| Crystal | Symmetry | Theory | Remark | ΔHf [eV/atom] | experimental value |
|---|---|---|---|---|---|
| Ca3Sc3Ge2TaO14 | No. 150 | DFT-HSE06 | - | -3.02 | - |
| InAl2P2Bi | No. 44 | DFT-PBEsol | - | -0.19 | - |
| Hf2Zr2C3O | No. 166 | optB88-vdW | doubtful: it includes the strain energy of another functional's geometry | -1.60 | - |
| Ta7Pt6 | No. 166 | DFT-r2SCAN | - | -0.53 | - |
| BaAlO3 | No. 221 | DFT-r2SCAN | - | -2.78 | - |
| MgPd5Sn | No. 123 | DFT-HSE06 | - | -0.64 | - |
| CaNi2Al | No. 123 | SevenNet-l3i5 (machine-learned potential) | - | -0.29 | - |
| K2Sb2TeSe3 | P1 | SCAN | doubtful: it includes the strain energy of another functional's geometry | -0.71 | - |
| ScHTeSe | No. 36 | RPA@r2SCAN | - | -0.95 | - |
| Be2Zn5S4Se3 | R3m | DFT-HSE06 | - | -0.90 | - |
| ScCr5 | No. 12 | DFT-PBEsol | - | 0.23 | - |
| Ta2Re4W | No. 12 | optB86b-vdW | - | -0.09 | - |
| Y2NiZnO6 | No. 12 | DFT-HSE06 | doubtful: it includes the strain energy of another functional's geometry | -2.35 | - |
| LaLuMn2Al6 | Fm-3m | DFT-PBEsol | - | -0.22 | - |
| WTa4C5 | No. 160 | vdW-DF2 | doubtful: it includes the strain energy of another functional's geometry | -0.10 | - |
| TiRhCoSn | No. 160 | DFT-r2SCAN | doubtful: it includes the strain energy of another functional's geometry | -0.58 | - |
| PbMg5S6 | No. 156 | DFT (LDA) | doubtful: it includes the strain energy of another functional's geometry | -1.23 | - |
| Sc4ZnCdGa2 | P4/mmm | SevenNet-0 (machine-learned potential) | - | -0.51 | - |
| Ga2Al4P5As | Cm | DFT (LDA) | doubtful: it includes the strain energy of another functional's geometry | -0.51 | - |
| AuCuSO | No. 160 | DFT-PBEsol | - | 0.03 | - |
| Cs2Zn2AsP | P-6m2 | DFT-r2SCAN | - | -0.54 | - |
| W2Mo8AlNi | No. 2 | PET-OMat-S (machine-learned potential) | - | 0.03 | - |
| ZrTeSe2 | No. 6 | MS-B86bl | doubtful: it includes the strain energy of another functional's geometry | -0.92 | - |
| TiTaRu3Al3 | Pmm2 | WC | doubtful: it includes the strain energy of another functional's geometry | -0.39 | - |
| trititanium aluminide | No. 194 | SevenNet-0 (machine-learned potential) | - | -0.33 | formation enthalpy -100.4 kJ/mol (300 K) |
| Pb7SnS6Se2 | No. 10 | DFT (LDA) | doubtful: it includes the strain energy of another functional's geometry | -0.65 | - |
| NbMo3SSe7 | No. 6 | TM | doubtful: it includes the strain energy of another functional's geometry | -0.80 | - |
| V3C | No. 63 | AM05 | doubtful: it includes the strain energy of another functional's geometry | -0.40 | - |
| MgAg2SiTeSe3 | No. 8 | PET-OMat-S (machine-learned potential) | - | -0.44 | - |
| Hf3Rh5 | Pbam | DFT-PBEsol | - | -0.88 | - |
| Hf3V4N7 | No. 12 | DFT (LDA) | doubtful: it includes the strain energy of another functional's geometry | -1.71 | - |
| VFeNi4 | No. 65 | DFT-PBEsol | doubtful | -0.15 | - |